First-principles data

Formula  Case  Functional  Hirshfeld charge on the less positive Si at the reaction site in the product [e]  Hirshfeld charge on the more positive Si at the reaction site in the product [e]
gas-phase reaction SiCl3(CH2CH2CH3) + Si(O)(OSiH3)2 → SiCl(OSiH3)2(OSiCl2(CH2CH2CH3))  second reactant: a molecular model of a silanone, which is an Si=O; surface modeled: silica  ωB97X-D3(BJ)  0.43  0.56
bimolecular gas-phase insertion step SiF₂ + SiH₃N(CH₃)₂ → CH₃N(CH₃)SiH₂SiHF₂  -  ωB97X-D3(BJ)  0.28  0.40